Interstitial H in Ca2Pb (Pnma) (in the growth that favours it most) was studied in r2SCAN with HSE06 band edges, where its formation energy with Fermi level at valence band top (charge +1) equals 1.40 eV, its formation energy with Fermi level at valence band top (charge 0) equals 0.62 eV and its formation energy with Fermi level at valence band top (charge -1) equals 0.63 eV.
Within r2SCAN with HSE06 band edges, an O vacancy defect (VO) in rooseveltite (BiAsO4) (lattice site 4e (0.36, 0.6, 0.03), growth environment where the defect forms most readily) is found to have a formation energy with Fermi level at valence band top (charge +2) of -3.70 eV, a formation energy with Fermi level at valence band top (charge +1) of -1.38 eV, a formation energy with Fermi level at valence band top (charge 0) of 0.72 eV, a formation energy with Fermi level at valence band top (charge -1) of 4.81 eV and a formation energy with Fermi level at valence band top (charge -2) of 7.41 eV.